Simulation summary

Crystal  Symmetry  Method  Remark  ΔH_mix relative to MgLa2 (I4/mmm) and MgCd2 (I4/mmm) [meV per atom]
intermetallic Mg2La3Cd  Amm2  GGA-PBEsol  doubtful: the cell and its end members may not have kept one structure  -63.30